TiW4 (space group No. 87), (110) facet, 10.0 Å film
functional: hybrid DFT (HSE06)
density of states within about 0.2 eV of the Fermi level: 0.663 states/eV per atom

Ir5Rh3 (space group No. 65), neutral V(Rh) defect (next to 8 Ir and 4 Rh), 32-atom cell, Ir-rich
functional: SevenNet-0 (machine-learned potential)
defect formation energy: 1.52 eV

Cd2ZnWO6 (space group P21/c), (010) surface, 11.0 Å film
functional: hybrid DFT (HSE06)
mean distance to the nearest neighbour: 1.934 Å
distance between the film's outermost nuclei: 11.37 Å
shortest distance between two atoms: 1.723 Å

ordered Na0.8Li0.2I (space group No. 71), (100) facet, 8.9 Å film
functional: DFT (PBEsol)
theoretical band gap: 3.36 eV

zircon LuVO4, Sb substituting for Lu, 1 in 6
functional: DFT (r2SCAN)
lattice constant a: 7.033 Å
lattice constant c: 6.242 Å
mean distance from the doped site to its 8 nearest neighbours: 2.358 Å
change in volume per atom: 0.909 %

Hg4O8STe (space group No. 3), 2D sheet, 1 layer
functional: DFT-LDA
ionization energy: 7.10 eV

BiMg3O15Ti5 (space group No. 1), middle pair
functional: r2SCAN+D3(BJ)
theoretical widest gap near the Fermi level: 1.499 eV
theoretical gap between filled and empty levels: 1.499 eV

Ga3Pd (space group No. 63), (100) facet, 6.8 Å film
functional: DFT (r2SCAN)
remark: doubtful
density of states within about 0.2 eV of the Fermi level: 0.283 states/eV per atom

Ni3O6Tl (space group No. 12), (100) facet, 9.4 Å film
functional: DFT (PBEsol)
mean distance to the nearest neighbour: 1.916 Å
distance between the film's outermost nuclei: 9.248 Å
shortest distance between two atoms: 1.786 Å

Al2As2Ga5Sb5 (space group No. 1)
functional: hybrid DFT (HSE06)
theoretical widest gap near the Fermi level: 0.827 eV
theoretical gap between filled and empty levels: 0.827 eV

CuMgZr4 (space group No. 123), Ca(Mg) defect, 1 in 4
functional: BLYP
remark: doubtful: it includes the strain energy of another functional's geometry
substitution energy: 0.78 eV

AlPtW6 (space group No. 200)
functional: DFT (r2SCAN)
volume: 15.6 Å³/atom

HfNb2Te6 (space group C2/m)
functional: vdW-DF3-opt1
density of states within about 0.2 eV of the Fermi level: 0.546 states/eV per atom

ZrNbRu2 (space group Fm-3m), (110) surface, 9.0 Å film
functional: hybrid DFT (HSE06)
theoretical band gap: 0.00 eV

InNi2Te (space group No. 57), (100) facet, 7.9 Å film
functional: DFT (r2SCAN)
remark: doubtful
density of states within about 0.2 eV of the Fermi level: 0.641 states/eV per atom

Ba5Bi2OTe (space group No. 123), P(Te) defect, 1 in 4
functional: TASK
theoretical widest gap near the Fermi level: 1.836 eV
theoretical gap between filled and empty levels: 0.000 eV